With PW6B95-D3(BJ)//ωB97X-D3(BJ), we obtain for the gas-phase ligand exchange WH2(O)F2 + BH3 → WH3(O)F + BH2F (remark: not checked against measurements) an enthalpy change of the reaction at 298 K of -61.0 kJ mol⁻¹. With r²SCAN+rVV10, we obtain for the band of the symmetric N-H stretch of weakly hydrogen-bonded NH2 bonded to Si (one mode per cell) at the reacting site after the step N-H* + HfCl4 → N-HfCl3* + HCl on β-Si3N4(10-10) with 4.5 NH2/nm² and 4.5 NH/nm² (computational cell 1.3 nm² in area) (remark: such values missed their lab check in r2SCAN+rVV10; the product may have lower forms; rough for a hydrogen-bonded group) an anharmonic frequency (Morse estimate) of 3270 cm^-1. With harmonic transition-state theory on optB88-vdW//rev-vdW-DF2, we obtain for breakdown of CH3C(O)2CHCO already adsorbed on iridium (100) into CH3C(CH)(O)O* and CO* (remark: the same calculation in rev-vdW-DF2 missed its lab check on barriers) a decadic logarithm of the forward rate coefficient in s⁻¹ at 200 °C of 6.3, a decadic logarithm of the forward rate coefficient in s⁻¹ at 300 °C of 7.7, a decadic logarithm of the forward rate coefficient in s⁻¹ at 400 °C of 8.6 and a log10 of the reverse rate coefficient in s⁻¹ per surface site at 300 °C, for unit coverages of the reacting species of 0.4. With optB88-vdW//rev-vdW-DF2, we obtain for CH3NCH2 on Si-terminated Mo3Si(110) with 14.8 preadsorbed Si atoms per nm² (slab area 1.35 × 10⁻¹⁴ cm² per cell) (remark: the same calculation in rev-vdW-DF2 missed its lab check on clean surfaces; the surface itself rearranges; the layer has a lower arrangement that the search missed) an E_ads (negative if bound) of -2.21 eV and a ΔΔE_ads vs. clean surface (positive = weaker binding) of -0.55 eV. With PBEsol on r²SCAN+rVV10 geometries, we obtain for an m-ZrO2 (001) slab in vacuum (P21/c, 6 cation layers) (2×1 cell, bare, 2 Y on Zr sites and 1 O vacancy per 54 Å² cell, dopants in the outermost cation layer) (remark: not checked against measurements) an E_sol vs. Y2O3 (bixbyite, consumed) and ZrO2 (monoclinic, released) of -0.066 eV per Y and a doping-induced change in the vacuum level difference (dopant-side surface minus opposite surface) of -1.11 eV. With DD-r²SCAN, we obtain for N on the O site in hexagonal La2O3 (P-3m1) (μ_tot(q = +2) = 1 μB, μ_tot(q = +1) = 0 μB) (remark: one charge is never the lowest (negative U); the host also self-traps holes; such values missed their lab check) an emission linewidth at 0 K for hole capture by the +1 charge state of 0.49 eV. With LAK on r²SCAN geometries, we obtain for an O atom (bonded to 3 In and 1 Ga; 3.46 Å from the defect) at an O vacancy holding two H (charge 0; as two H on metals; the missing O was bonded to 2 Ga and 1 Zn; nearest metals Ga at 1.6 Å, Ga at 2.1 Å, Zn at 2.1 Å, Ga at 3.2 Å and In at 3.5 Å) in amorphous In-Ga-Zn-O (In:Ga:Zn = 10:1:1) (remark: such values missed their lab check; a learned potential made the glass; includes a lasting rearrangement of the glass) a NQCC C_Q for ¹⁷O of 3.35 MHz. Calculations on O_i migration in HfB2 (P6/mmm) (along [001], the fastest diffusion direction, p(H2O) = p(H2) = 1 bar, assuming a dilute solution and no compound formation) with PBEsol + harmonic transition-state theory on rescaled r²SCAN geometries and vibrations (remark: not checked against measurements) yield a base-10 logarithm of the permeability in atoms per meter per second at 100 °C of -51.2, a base-10 logarithm of the permeability in atoms per meter per second at 400 °C of -19.1 and a base-10 logarithm of the permeability in atoms per meter per second at 800 °C of -4.1. With LAK on r²SCAN geometries, we obtain for a Ga atom (bonded to 5 O; 3.64 Å from the defect) at interstitial H (charge -1; as H on metal; nearest metals Ga at 1.5 Å, Ga at 2.6 Å, Ga at 2.9 Å, In at 2.9 Å and Ga at 3.0 Å) in In-Ga-O in the amorphous phase (In:Ga at. ratio 1:1) (remark: such values missed their lab check; a learned potential made the glass; usually not the lowest form at this charge; includes a lasting rearrangement of the glass) a C_Q (e²qQ/h) of ⁷¹Ga of 20.8 MHz. With r²SCAN on r²SCAN+rVV10 geometries, we obtain for an N atom (bonded to 2 H and C, and to Al of the surface) of intact adsorbed aniline on pristine am-Al2O3 surface (areal coverage of 0.90 per square nanometer) (remark: one small patch, and a learned potential made the glass) a ground-state Bader charge of N of -1.31 e, a Bader charge on N in the core-hole state, including the charge of the hole of -1.32 e and an adsorbate Bader electron gain in the core-hole state (overstates charge transfer) of 0.11. With r²SCAN, we obtain for a metal with a share of the trapped electrons at an O vacancy (charge 0) in Ga-Zn-O in the amorphous phase (Ga:Zn at. ratio 1:2) (remark: such values missed their lab check; a learned potential made the glass; some sites include a lasting rearrangement of the glass) a site-averaged magnitude of the ⁷¹Ga NMR quadrupolar coupling C_Q (27 such Ga sites) of 19.8 MHz, a lower end of the range of unsigned ⁷¹Ga quadrupole couplings C_Q at 27 such gallium sites of 5.5 MHz, a max abs(C_Q) of ⁷¹Ga for 27 sites with Ga as that atom of 29.8 MHz, a ⁷¹Ga NMR C_Q magnitude spread (1σ, 27 sites where that atom is Ga) of 7.1 MHz, an average absolute ⁷¹Ga C_Q of the 24 Ga sites with 3 O bonds of 20.2 MHz and an average absolute ⁷¹Ga C_Q of the 3 Ga sites with 4 O bonds of 16.9 MHz. With TASK on r²SCAN geometries, we obtain for the Ia-3 phase of In2O3 with sulfur incorporated at 1.04% of its oxygen sites (4.8×10²⁰ dopants per cm³) (neutral dopants arranged periodically, fixed undoped r2SCAN cell, without spin-orbit interaction) (remark: not checked against measurements) a calculated mean energy of the in-gap impurity band above the valence band maximum of 0.34 eV, a calculated onset of the in-gap impurity band (VBM set to zero) of 0.24 eV, a calculated upper edge of the dopant-induced band in the gap with respect to the valence-band maximum of 0.44 eV, a degree of filling of the impurity band in the forbidden gap of 100 %, a projection of the in-gap impurity band onto the S atom of 23 % and a fraction of the in-gap impurity band localized on the nearest neighbors of S of 7 %.